Computed values

When a metal with a share of the trapped electrons at interstitial H (charge -1; with two electrons trapped on metals) in a-In–Ga–Zn–O with cation ratio In:Ga:Zn = 1:2:1 is calculated with r2SCAN ΔSCF (remark: not checked against measurements; a learned potential made the glass; without the cell's charged background, about 0.2 eV higher per unit of positive charge; some sites may ionize in a larger cell; most sites include a lasting rearrangement of the glass; most sites are probably less stable than at charge +1), the Ga 2p ⟨ΔE_b⟩ over 17 Ga sites (zero at the mean Ga binding energy of the film without defects) is -0.46 eV, the lowest Ga 2p chemical shift from the mean gallium binding energy in the defect-free film (17 sites where the atom is gallium) is -1.13 eV, the highest Ga 2p core-level shift among 17 Ga sites, relative to the mean Ga 2p binding energy of the defect-free film is 0.04 eV, the In 3d ⟨ΔE_b⟩ over 27 In sites (zero at the mean In binding energy of the film without defects) is -0.40 eV, the lowest In 3d chemical shift from the mean indium binding energy in the defect-free film (27 sites where the atom is indium) is -0.90 eV and the highest In 3d core-level shift among 27 In sites, relative to the mean In 3d binding energy of the defect-free film is 0.35 eV.
We ran transition-state theory on r2SCAN+rVV10 on one H2O molecule in amorphous phase of MgSiO3 (in the limiting constriction of one cell, whose centre lies 1.51 Å from the nearest atom of the undistorted network, shortest contact 1.69 Å for H···O) (remark: not checked against measurements; a learned potential made the glass; for the intact gas, which may also react with the glass; the gas reacts beyond the saddle; one of the path's saddles is unconfirmed, so the barrier may be too low; a lower path may be missing; the top is approximate, as no saddle converged; uncertain by an order of magnitude or more; a real film may be far more permeable) and found that its cell-specific log10 permeability (mol/(m s Pa), dilute gas, T = 200 °C) is -33.2, its cell-specific log10 permeability (mol/(m s Pa), dilute gas, T = 400 °C) is -28.1 and its cell-specific log10 permeability (mol/(m s Pa), dilute gas, T = 900 °C) is -22.8.
When Ga vacancy (V_Ga) near the heterojunction of pseudomorphic Al0.25Ga0.75N with GaN(0001) (1.6 Å into the GaN from interface 2, the N face, (000-1), of GaN against Al0.25Ga0.75N, at a site bonded to 4 N, Fermi level at the VBM of GaN, against α-Ga) is calculated with HSE06 (remark: one site in one model; a hybrid's energy for a metal is a doubtful reference; not checked against measurements), the defect formation energy in charge state 0 is 7.89 eV, the defect formation energy in charge state -1 is 9.22 eV, the defect formation energy in charge state -2 is 11.03 eV and the defect formation energy in charge state -3 is 13.26 eV.
When a bilayer of SnSSe (S-Sn-Se from the bottom) in AbC CaB stacking (sites lettered from the bottom, anions in capitals) is calculated with r2SCAN+rVV10 (remark: not checked against measurements), the relative energy with respect to AbC AbC stacking is 79.14 meV per unit cell, the perpendicular distance between facing atomic planes of neighbouring layers is 3.822 Å and the electrostatic potential difference (vacuum above minus vacuum below) is 611.6 mV.
We ran r2SCAN on interstitially incorporated Nb in amorphous W64B20N16 (initially placed in the largest voids and relaxed, averaged over sites) (remark: this method missed its lab check; a learned potential made the glass; single hops understate the barrier to diffusion) and found that its minimum single-hop barrier is 2.71 eV and its transition-state solution energy for the easiest hop, relative to bulk niobium is 2.54 eV.
When the bond-breaking step N2O* → N2* + O* on chlorine-precovered iridium (111), 7.8 Cl nm⁻² (surface cell area 1.03 nm²) is calculated with RPBE//rev-vdW-DF2 (remark: not checked against measurements; the layer rearranges into a higher form than its reference, and a lower one may exist; the search may have missed a lower arrangement of the layer), the reaction energy E_rxn, non-interacting separate adsorbates is -0.45 eV.
We ran r2SCAN on interstitially incorporated Ir in amorphous ZnSnO3 (averaged over the lowest-energy site in each cell) (remark: not checked against measurements; a learned potential made the glass; charge or spin leaves the guest in some cells; a charge between them is left out, as it didn't stay on the guest; inside a band) and found that its transition level ε(-1/+3) measured from the VBM is 1.38 eV.
We ran r2SCAN+rVV10//rev-vdW-DF2 on CO adsorbed at 15.3 Si nm⁻² precoverage on the Ni-terminated δ-Ni2Si(100) surface (axes b<a<c) (surface cell area 1.05 nm²) (remark: the same calculation in rev-vdW-DF2 missed its lab check on clean surfaces; the surface itself rearranges) and found that its E_ads (negative if bound) is -0.65 eV and its E_ads − E_ads(clean surface), positive if weaker is 1.36 eV.
When a vanadium dopant on a Zr site in monoclinic ZrO2 (space group P2_1/c) (charge -1, spin 1, about C1 symmetry, nucleus: O with 3 Zr at 2.13 to 2.21 Å and 1 V at 2.33 Å, 2.33 Å from the atom with the most spin) is calculated with PBEsol on HSE06 geometries, the isotropic part of the ¹⁷O hyperfine tensor is 1.41 MHz, the A_dip(¹⁷O) (A∥ = A_iso + 2A_dip) is 1.19 MHz, the ¹⁷O quadrupolar coupling constant C_Q is -0.56 MHz and the local spin population from Voronoi analysis is -0.001 electrons.
We ran r2SCAN+rVV10 on polar orthorhombic (Pca21) HfO2 with Be on 3.12% of the cation sites and compensating vacancies on 1.56% of the O sites (clamped to the polar phase's (001) plane at +2% biaxial strain, in its own lowest orientation, one quasi-random Hf31BeO63 cell) (remark: not checked against measurements) and found that its shortest cell edge in the pseudocubic setting is 4.966 Å, its pseudocubic lattice parameter b_pc, with a_pc ≤ b_pc ≤ c_pc is 5.133 Å and its length of the longest pseudocubic cell edge is 5.336 Å.
When a C dopant on an O site next to a Sr dopant on a Hf site in ZrHfO4 (space group Pc) (ferroelectric orthorhombic phase with alternating (001) planes of Hf and Zr, q = 0, at the O site neighboring 2 Zr at 2.04–2.16 Å and 1 Hf at 2.13 Å) is calculated with r2SCAN, the Bader partial charge q on one oxygen atom lying 2.8 Å from the defect center is -1.23 e, the Bader partial charge q on one oxygen atom lying 2.9 Å from the defect center is -1.33 e, the Bader partial charge q on one oxygen atom lying 3.0 Å from the defect center is -1.34 e, the Bader partial charge q on one oxygen atom lying 3.1 Å from the defect center is -1.30 e, the Bader partial charge q on one oxygen atom lying 3.3 Å from the defect center is -1.32 e and the Bader partial charge q on one oxygen atom lying 3.7 Å from the defect center is -1.34 e.
We ran r2SCAN on an O atom (bonded to 1 In, 1 Ga and 1 Zn; 3.68 Å from the defect) at interstitial H (charge +1; as a hydroxyl; nearest metals Zn at 2.5 Å, In at 2.7 Å, Zn at 2.7 Å, In at 2.8 Å and In at 3.5 Å) in a-In–Ga–Zn–O with cation ratio In:Ga:Zn = 2:1:2 (remark: not checked against measurements; a learned potential made the glass; includes a lasting rearrangement of the glass; without the cell's charged background, about 0.2 eV higher per unit of positive charge; with the core hole its sign may differ) and found that its O 1s binding energy shift in the initial-state approximation, relative to the O mean in the pristine film is -0.31 eV and its initial-state oxygen 1s core-electron binding energy minus that of the same atom without the defect is -0.05 eV.
We ran HSE06 on interstitial O near the interface of amorphous Al2O3 on β-Ga2O3(-201) (4.2 Å into the β-Ga2O3 from interface 1, bonded to 2 O at charge +2, bonded to 3 Ga at charge -2) (remark: one site in one model; shallow levels aren't counted; its depth differs with its charge) and found that its favored defect charge state with the Fermi level at E_V of β-Ga2O3 is 2 e and its stable defect charge with Fermi energy at the conduction band bottom of β-Ga2O3 is -2 e.
We ran r2SCAN+rVV10 on one adsorbed In atom on an Ag(100) substrate and found that its closest Ag separation at the energetically most favourable adsorption site is 2.82 Å, its height above the topmost atom of the clean surface at the most stable adsorption site is 1.91 Å, its Bader charge at the lowest-energy site is 0.34 e and its unsigned Hirshfeld spin moment of the adatom in its ground-state adsorption site is 0.00 μB.
We ran HSE06 on r2SCAN geometries on a Ga atom (neighbours O at 1.85, 1.86 and 1.88 Å; H at 1.59 Å; nearest metal Ga at 3.04 Å; 1.59 Å from the defect) at an O vacancy with one H 2.7 Å away (charge 0; as H on metal; the missing O was bonded to 2 In and 2 Ga; the metals nearest to the vacant site are In at 1.9 Å, Ga at 2.1 Å, In at 2.2 Å, Ga at 2.5 Å and Ga at 3.6 Å) in amorphous In-Ga mixed oxide with a molar In-to-Ga ratio of 2:1 (remark: a learned potential made the glass; this form is never the stable one in HSE06) and found that its spin-up minus spin-down s-electron count in the atomic PAW sphere is 0.004 electrons, its p-orbital spin population in the atom's PAW sphere is 0.013 electrons and its d-orbital spin population in the atom's PAW sphere is 0.003 electrons.
When an O atom (bonded to 3 Ga; 3.41 Å from the defect) at interstitial H (charge +1; as a hydroxyl; nearest metals Ga at 2.4 Å, Ga at 2.5 Å, Ga at 2.5 Å, Ga at 2.6 Å and Ga at 3.0 Å) in Ga2O3 (amorphous) is calculated with HSE06 on r2SCAN geometries (remark: such values missed their lab check; a learned potential made the glass), the C_Q (e²qQ/h) of ¹⁷O is 5.61 MHz.
We ran HSE06 on a P-on-Ga antisite defect in zincblende GaP (charge +1, spin 1/2, about C3v symmetry, nucleus: Ga with 4 P at 2.35 to 2.43 Å, 4.57 Å from the atom with the most spin, mean of 6 alike) (remark: the isotropic part lacks core polarization) and found that its Fermi contact term for ⁶⁹Ga is -4.40 MHz and its dipolar hyperfine coupling T(⁶⁹Ga) (A∥ = A_iso + 2T) is -0.47 MHz.
When Ag on Al's site in wurtzite AlN (space group P63mc) (net spin 3 μB at charge +1 and 2 μB at charge 0) is calculated with DD-r2SCAN (remark: such values missed their lab check), the vertical emission energy for radiative capture of an electron by the defect in charge state +1 is 4.60 eV, the vertical optical ionization energy, electron to the conduction band, initial charge state 0 is 5.63 eV, the vertical optical emission energy, defect to valence band, charge 0 before capture is 1.02 eV and the E_abs for hole photoemission to the valence band from q = +1 (vertical) is 2.05 eV.
When the wet-etch step in which H3PO4 in water breaks the In-O bond of the In2O3 cluster model In(OH)2(H2O)-OIn(OH)2(H2O) (3 additional explicit water molecules, 1 M etchant, pathway in which the metal first binds the incoming group) is calculated with r2SCAN-D4/SMD//B3LYP-D4 (remark: this method missed its lab check; the metal has fewer neighbors than in many solids, so may react far more easily than its film; the metal may hold too few waters; ωB97M-V's barriers on metals are below measured ones; forms with a further bridge, which can be much lower, were left out), the ΔG‡ at 25 °C (maximum rise in G from the reactants or any prior minimum) is 44.3 kJ/mol and the decadic logarithm of the Eyring–Polanyi rate per bond in s⁻¹ at 25 °C with etchant at 1 mol dm⁻³ is 5.0.
We ran r2SCAN on HSE06 geometries on a F dopant on an O site next to an Y dopant on a Hf site in polar orthorhombic HfO2 (space group Pca2_1) (charge +1, spin 1/2, on the O site with 3 Hf at a mean 2.10 Å, about C1 symmetry, nucleus: F with 2 Hf at 2.18 to 2.23 Å, 1 Y at 2.20 Å and 1 O at 2.40 Å, part of the defect, 3.16 Å from the atom with the most spin) (remark: the electron may be partly the host's own; in a test radical the isotropic part was over 25% off the all-electron value) and found that its ¹⁹F isotropic hfc constant is -0.37 MHz and its anisotropic ¹⁹F hyperfine constant b (A∥ = a + 2b) is 1.32 MHz.
We ran ωB97M-V/SMD//B3LYP-D4 on the first transition state in the aqueous cleavage of the Si-O bond of Si(CH3)2(OH)-OSiH3 (a cluster model of a low-k organosilicate) by HF with H3PO4 (3 further explicit waters, etchant at 1 mol/L, its parts already together, associative path; at this point: Si-F forms and 2 H transfers) and found that its Si-O Wiberg bond order (bond to the leaving group) is 0.59, its IAO charge on the central Si atom is 1.70 e, its partial charge on the leaving oxygen from intrinsic atomic orbital analysis is -1.04 e and its Wiberg index of the developing Si···F bond is 0.30.
We ran HSE06 on r2SCAN geometries on an O atom (neighbours Zn at 1.97 Å (which has 5 O), In at 2.20 Å (6 O), In at 2.27 Å (4 O), In at 2.28 Å (5 O); 3.11 Å from the defect) at an O vacancy holding one H (charge 0; as H on metal; the missing O was bonded to 2 In and 2 Zn; nearest metals Zn at 1.9 Å, In at 2.0 Å, In at 2.0 Å, Zn at 2.3 Å and Zn at 3.1 Å) in a-In–Ga–Zn–O with cation ratio In:Ga:Zn = 5:1:6 (remark: not checked against measurements; a learned potential made the glass; it may ionize in a larger cell; this form is never the stable one in HSE06) and found that its ¹⁷O a_iso is -79.0 MHz, its ¹⁷O HFC tensor principal value of least magnitude is -61.0 MHz, its principal ¹⁷O hyperfine coupling constant of intermediate magnitude is -62.0 MHz and its largest-magnitude ¹⁷O A-tensor principal component is -115 MHz.
We ran harmonic transition-state theory on optB88-vdW//rev-vdW-DF2 on the surface step Rh(acac)3* → Rh(CH3C(O)CHC(CH2)O)(acac)2* + H* on a slab of Rh(111) carrying 23.5 preadsorbed B atoms per nm² (1.57 nm² cell, acac: acetylacetonate) (remark: the same calculation in rev-vdW-DF2 missed its lab check on clean surfaces' barriers; the surface itself rearranges; the layer rearranges into a lower form than its reference; the layer has a lower arrangement that the search missed; the search may have missed a lower arrangement of the layer) and found that its common logarithm of the rate constant of the back reaction in s⁻¹ per site, at 300 °C and unit coverages is -17.8.
When an In atom (neighbours O at 2.15, 2.19, 2.19, 2.24 and 2.38 Å; H at 1.85 Å; nearest metal Ga at 3.10 Å; 1.85 Å from the defect) at an O vacancy holding one H (charge -1; as H on metal; the missing O was bonded to 1 In and 2 Zn; nearest metals Zn at 1.6 Å, Zn at 1.8 Å, In at 1.8 Å, Zn at 2.8 Å and In at 2.9 Å) in amorphous In-Ga-Zn oxide (In:Ga:Zn = 1:1:4) is calculated with r2SCAN ΔSCF (remark: not checked against measurements; a learned potential made the glass; metals trap two of the electrons, and in HSE06 such forms are almost never as stable as charge +1; without the cell's charged background, about 0.2 eV higher per unit of positive charge), the In 3d chemical shift in binding energy, referenced to the average of all In sites in the defect-free film is -0.13 eV.